Calculated properties

amorphous In-Ga-Zn oxide (In:Ga:Zn = 1:3:2), O atom (bonded to 1 In and 2 Ga; 3.51 Å from the defect) at interstitial H (charge +1; as a hydroxyl; nearest metals Zn at 2.3 Å, In at 2.6 Å, Ga at 2.8 Å, Zn at 2.9 Å and Ga at 2.9 Å) | HSE06 on r2SCAN geometries (remark: such values missed their lab check; a learned potential made the glass; includes a lasting rearrangement of the glass) | NQCC C_Q for ¹⁷O: 5.14 MHz
SiH3I_ads → SiH3_ads + I_ads on silicon-terminated Mo5Si3(110) | r2SCAN+rVV10//rev-vdW-DF2 (remark: not checked against measurements) | reaction energy with each species adsorbed separately: -1.20 eV
amorphous In-Zn oxide (In:Zn = 1:1), Zn atom (bonded to 4 O; 2.59 Å from the defect) at an O vacancy holding two H (charge 0; as two H on metals; the missing O was bonded to 3 In; nearest metals In at 1.9 Å, In at 2.3 Å, In at 2.4 Å, Zn at 3.2 Å and Zn at 3.3 Å) | LAK on r2SCAN geometries (remark: such values missed their lab check; a learned potential made the glass; includes a lasting rearrangement of the glass) | ⁶⁷Zn quadrupole coupling C_Q (eQV_zz/h): 15.0 MHz
amorphous In-Ga-Zn oxide (In:Ga:Zn = 3:2:1), 11 O atoms (those within 4 Å of the defect) at an O vacancy (charge +2; the missing O was bonded to 4 In; nearest metals In at 2.2 Å, In at 2.4 Å, In at 2.5 Å, In at 2.5 Å and In at 3.0 Å) | DFT (r2SCAN) (remark: not checked against measurements; a learned potential made the glass; without the cell's charged background, about 0.2 eV higher per unit of positive charge) | initial-state contribution to the mean oxygen 1s binding-energy shift from the same atoms in the absence of the defect: 0.27 eV
niobium silicide (NbSi2) (P6222), W interstitial migration | DFT (r2SCAN) (remark: not checked against measurements) | activation energy for migration in three dimensions: 0.85 eV | transition-state solution energy of W, highest saddle, vs. elemental bulk W: 6.04 eV
adsorbate-free Si(111) (2×2) surface with adatoms and rest atoms, C atom (bonded to H and 2 C; one of 2 alike) of intact adsorbed pyridine, adsorbed at an areal density of 0.65/nm² | HSE06 ΔSCF on r2SCAN+rVV10 geometries (remark: not checked against measurements; the real surface's full reconstruction is left out) | core-level C 1s binding-energy shift (relative to C bonded to H and 2 C in gaseous pyridine, the lower in binding energy of 2 such): -1.89 eV
wurtzite GaN (P63mc), Al on Ga's site next to Cd on Ga's site, charge 0, spin 1/2, about Cs symmetry, nucleus: Al with 4 N at 1.85 to 1.91 Å, part of the defect, 3.38 Å from the atom with the most spin | hybrid DFT (HSE06) (remark: the isotropic part lacks core polarization) | isotropic ²⁷Al HFCC: -2.22 MHz | ²⁷Al anisotropic hyperfine constant b (A∥ = a + 2b): -0.30 MHz
TaB2 (P6/mmm), Li migration by the interstitial mechanism | PBEsol on r2SCAN geometries (remark: not checked against measurements) | migration barrier within the (001) plane: 1.03 eV | activation energy for migration in three dimensions: 1.83 eV | transition-state solution energy of Li, highest saddle, vs. elemental bulk Li: 7.12 eV | energy cost of the true interstitial over the most stable form, where it replaces a host atom on its site: 0.70 eV | interstitial migration energy Em along a path that never takes a substitutional site: 0.39 eV
hydroxylated monoclinic (-111) HfO2 with surface densities of 2.3 × 10¹⁴ cm⁻² terminal OH, 2.3 × 10¹⁴ cm⁻² bridging OH and 2.3 × 10¹⁴ cm⁻² H2O, N atom (in C8H26N4Zr; bonded to 2 C and Zr; one of 2 alike) of reacted Zr(NMe2)4 (turned into C8H26N4Zr (with H2 from the slab, on O)), adsorbed at an areal density of 0.76/nm² | r2SCAN+rVV10 (remark: other products may be lower) | min. N-C bond distance: 1.44 Å | d_max(N–C): 1.45 Å | r(N-Zr): 2.03 Å | height above the topmost non-hydrogen atom of the adsorbate-free surface: 2.8 Å
the gas-phase protolysis Pt(CH3)2(CO)2 + N2H4 → Pt(NH2NH)(CH3)(CO)2 + CH4 | transition-state theory with Eckart tunneling on CCSD(T)//ωB97X-D3(BJ) (remark: the same calculation in ωB97M-V missed its lab check on rates; its basis overbinds saddles with such heavy atoms, so the barrier is probably too low) | log₁₀[k∞(100 °C)/(cm³ molec⁻¹ s⁻¹)]: -38.3 | log₁₀[k∞(200 °C)/(cm³ molec⁻¹ s⁻¹)]: -33.4 | log₁₀[k∞(300 °C)/(cm³ molec⁻¹ s⁻¹)]: -30.1 | log₁₀[k∞(400 °C)/(cm³ molec⁻¹ s⁻¹)]: -27.7
α-cristobalite SiO2(101) surface with a single-silanol density of 4.9 nm⁻², reaction O-WF5* + N2H4 → O-WF4(NHNH2)* + HF (co-reactant's ligand exchange; following O-H* + WF6 → O-WF5* + HF; the grafted W is bonded to one O of the surface), slab model with a 1.63 nm² lateral cell | transition-state theory on HSE06-D3(BJ)//r2SCAN+rVV10 (remark: r2SCAN+rVV10 missed its lab check on barriers; a higher saddle may lie on the way; a lower path may exist) | decadic logarithm of the rate per available site in 1/s, from the gas phase over the barrier, at 1 Torr and 100 °C: -7.3 | decadic logarithm of the rate per available site in 1/s, from the gas phase over the barrier, at 1 Torr and 200 °C: -6.2 | decadic logarithm of the rate per available site in 1/s, from the gas phase over the barrier, at 1 Torr and 300 °C: -5.5 | decadic logarithm of the rate per available site in 1/s, from the gas phase over the barrier, at 1 Torr and 400 °C: -5.0 | log10 of the rate constant in s⁻¹ from the adsorbed state at 100 °C: -5.8 | log10 of the rate constant in s⁻¹ from the adsorbed state at 200 °C: -2.3
amorphous mixed oxide of indium, gallium and zinc in the atomic proportions 4:1:1, O atom (bonded to 3 In; 2.78 Å from the defect) at an O vacancy holding one H (charge +1; as H on metal; the missing O was bonded to 4 In; nearest metals In at 2.1 Å, In at 2.3 Å, In at 2.5 Å, In at 2.6 Å and Ga at 3.3 Å) | LAK on r2SCAN geometries (remark: such values missed their lab check; a learned potential made the glass) | NQCC C_Q for ¹⁷O: 5.32 MHz
monoclinic ZrO2, defect pair of Ge on the Zr site and Nb on the Zr site, charge 0, spin 1/2, about C1 symmetry, nucleus: O with 3 Zr at 2.10 to 2.22 Å, 2.42 Å from the atom with the most spin | r2SCAN on HSE06 geometries (remark: this charge is never the stable one) | ¹⁷O quadrupolar coupling constant CQ: -1.06 MHz | N↑ − N↓ in the atom's Voronoi cell: 0.065 electrons
the gas-phase dissociative ionization e⁻ + Nb(tBu)Cl4 → NbCl4⁺ + tBu + 2 e⁻ | B2GP-PLYP-D3(BJ)//ωB97X-D3(BJ) (remark: not checked against measurements) | thermodynamic threshold energy at 0 K: 9.02 eV
gaseous In(NCO), name: (isocyanato)indium | G0W0@ωB97X-D3(BJ)//ωB97X-D3(BJ) | ionisation energy of occupied level 1, counted from the highest, degenerate levels grouped: 9.7 eV
sapphire (Al2O3), defect pair of C on the Al site and Y on the Al site, charge +2, spin 1/2, about C1 symmetry, nucleus: O with 2 Al at 1.76 to 1.81 Å and 1 Y at 2.02 Å, 2.39 Å from the atom with the most spin | hybrid DFT (HSE06) | atomic p spin population ρp (PAW sphere): 0.059 electrons